DFT results

BiSc2SbO8 in #8, (010) surface plane
functional: band alignment in G0W0 (on r2SCAN's bands)
ionisation energy by G0W0: 8.88 eV
electron affinity by G0W0 at the most stable face: 6.67 eV

Ag4TeO5 in #15
functional: r2SCAN+rVV10
density: 7.93 g/cm³
energy above competing phases: -4 meV/atom
cohesive energy: 3.52 eV/atom